Computed values

orthorhombic HfSnO4 (space group Cmmm), Bi substitutional on Sn, +1.6% biaxial strain in the (100) plane ({110} in the parent tetragonal cell), 1/4 doping by LDA -> computed widest gap near the Fermi level 1.439 eV, computed gap between filled and empty levels 0.000 eV
monoclinic GaAlAs2 (space group Cm) by GGA-PBEsol -> computed widest gap near the Fermi level 0.729 eV, computed gap between filled and empty levels 0.729 eV
tetragonal WSi2 (space group I4/mmm), (100) surface, 4.8 Å film by GGA-PBE -> surface energy 2.63 J/m²
rhombohedral TiZrCN (space group R3m), Sn substitutional on Ti, with 25% tin by r²SCAN -> density of states within about 0.4 eV of the Fermi level 0.306 states/eV per atom
monoclinic HfZrS2Se2 (space group Cm), sheet, 1 layer thick by LDA -> computed band gap 0.53 eV
orthorhombic aluminium trifluoride (space group Cmcm), neutral F vacancy (site 1 of 4), periodic cell with 24 atoms by HSE06@PBE -> computed widest gap near the Fermi level 6.201 eV, computed gap between filled and empty levels 2.209 eV, net spin moment of the cell 1 μB, largest spin moment on one atom 0.097 μB; vs experiment: undoped AlF3 (R-3c): band gap = 11.0 eV (approximate value)
InAl2Sb3 (space group P3m1) by LDA -> lattice constant a 4.389 Å, lattice constant c 10.74 Å, density 4.947 g/cm³, mean distance to the nearest neighbour 2.659 Å, shortest distance between two atoms 2.629 Å
tetragonal SnSiTe (space group P4/nmm), sheet, 1 layer thick by rVV10 -> density of states within about 0.2 eV of the Fermi level 0.459 states/eV per atom
rock-salt silver monochloride (space group Fm-3m) by LDA -> lattice constant a 5.354 Å; vs experiment: a = 5.547 Å (sodium chloride structure)
orthorhombic GeSi3(1 1 0) surface (space group Pmn2_1), 10.4-Å-thick slab passivated with hydrogen by GGA-PBE -> electron affinity 3.58 eV
rhombohedral metallic silver(0001) surface (space group R-3m), 21.3-Å-thick slab by r²SCAN -> surface energy 0.90 J/m²; vs experiment: Ag (Fm-3m): mean surface energy = 1.14 J/m² (crystal-vapour)
orthorhombic W2GeSi3(0 1 0) surface (space group Amm2), 6.9-Å-thick slab by GGA-PBE -> surface energy 2.06 J/m²
Fe3Co2Ni (space group P4/mmm) by EAM (force field) (remark: without LO-TO splitting) -> highest zone-center phonon 282 cm⁻¹
trigonal Zn2SSe (space group P3m1), P substitutional on Se (site 3 of 3), with 16.7% phosphorus by GGA-PBEsol (remark: doubtful) -> net spin moment of the cell 0.120 μB, largest spin moment on one atom 0.021 μB
monoclinic Sr2Hf2Pb2As (space group Cc) by PET-OMAD-S (machine-learned potential) -> formation energy -0.45 eV per atom
tetragonal ditantalum silicide (space group I4/mcm), Sn substitutional on Ta, 1 of 16 replaced by r²SCAN -> lattice constant a 6.207 Å, lattice constant c 5.040 Å, mean distance from the doped site to its 15 nearest neighbours 3.051 Å, change in volume per atom 0.844 %